Computed values

At the HSE06 level, an O atom (bonded to 2 Si at 1.65 to 1.66 Å with an angle of 148°; 3.7 Å from the defect's centre; 0.2 Å into the Si0.75Ge0.25 from the interface) at interstitial H (charge -1; 3.4 Å into the Si0.75Ge0.25 from the interface) in a stack of SiO2 on the (001) surface of Si0.75Ge0.25 constrained in plane to the silicon lattice (remark: one small model of the interface; the alloy is an ordered stand-in) shows an O IAO charge (ground state) of -0.88 e. At the HSE06 level, an O atom (bonded to 3 Zn at 1.91 to 2.06 Å and 1 In at 2.15 Å; 4.7 Å from the defect's centre; 2.8 Å into the amorphous InGaZn4O7 from the interface) at Si on Zn's site with added H (charge +1; 2.6 Å into the amorphous InGaZn4O7 from the interface) in a stack of Al2O3 on InGaZn4O7 (both amorphous) (remark: one small model of the interface; includes a wider rearrangement of the stack) shows an O IAO charge (ground state) of -1.24 e.